## SbI3, sheet, +0.8% biaxial strain in its plane
PET-OMat-S (machine-learned potential) results
energy relative to the unstrained cell: 0.393 meV/atom
mean in-plane stress, positive in tension: 0.121 N/m

## ordered In0.25Sc0.75N (Pmm2), +3% biaxial strain in the (001) plane, other dimensions held
r²SCAN results
energy relative to the unstrained cell: 26.60 meV/atom
mean in-plane stress, positive in tension: 9.688 GPa

## B4N3P (Cm), +1.5% biaxial strain in the (001) plane
PET-OMat-S (machine-learned potential) results
energy relative to the unstrained cell: 6.187 meV/atom
mean in-plane stress, positive in tension: 8.672 GPa

## FeB2 (P6/mmm), +2.4% uniaxial strain along [0001]
CHGNet 0.3.0 (machine-learned potential) results
energy relative to the unstrained cell: 1.043 meV/atom
uniaxial stress, positive in tension: 1.462 GPa